Calculated properties

Within r²SCAN+rVV10, (SF$_{3}$)(BF$_{4}$) [P23] (spin-unpolarized) is found to have an enthalpy of formation of -2.37 eV atom⁻¹. Experiment gives (SF3)(BF4) (phase not stated) a formation enthalpy of -2025 kJ/mol (298 K).
Within DFT (r2SCAN), Ni$_{3}$Ga$_{2}$Ge [P$\bar{6}$m2] is found to have an enthalpy of formation of -0.37 eV atom⁻¹.
ZrTi$_{2}$Nb$_{2}$In [P4mm] was studied in DFT (r2SCAN), where its enthalpy of formation equals -0.07 eV atom⁻¹.
Within DFT (r2SCAN), MgPdF$_{6}$ [P312] is found to have an enthalpy of formation of -2.36 eV atom⁻¹.
Within hybrid DFT (HSE06), ZnGa$_{2}$TiN$_{4}$ [I$\bar{4}$2m] is found to have an enthalpy of formation of -0.72 eV atom⁻¹.
Within r²SCAN+rVV10, InZnCdOF5 [Cmm2] is found to have an enthalpy of formation of -2.42 eV atom⁻¹.
Within r²SCAN+rVV10, InAl$_{4}$Sb$_{5}$ [I$\bar{4}$] is found to have an enthalpy of formation of -0.23 eV atom⁻¹.
Within DFT (r2SCAN), Nb$_{2}$V$_{3}$Si [P6$_{3}$/mmc] is found to have an enthalpy of formation of -0.36 eV atom⁻¹.
Mg2TiO3 [P-3m1] was studied in r²SCAN+U, where its enthalpy of formation equals -2.85 eV atom⁻¹.
Within DFT (r2SCAN), Hf2O [P-31m] is found to have an enthalpy of formation of -1.90 eV atom⁻¹.
Mg$_{3}$HgSb$_{8}$ [C222] was studied in r²SCAN+rVV10, where its enthalpy of formation equals -0.15 eV atom⁻¹.
Within r²SCAN+rVV10, MgZnTe$_{2}$ [R3m] is found to have an enthalpy of formation of -0.76 eV atom⁻¹.